Calculated properties

Formula, Case, Functional, Remark, Shortest bond from adsorbate F to surface Sn [Å], Largest change in Cl-F bond length on adsorption [Å]
ClF3/r-SnO2(110) (clean), "not dissociated, surface concentration 0.78E14 cm-2", r2SCAN+rVV10, "at best metastable, as a reacted form is lower in r2SCAN+rVV10", 2.14, 0.221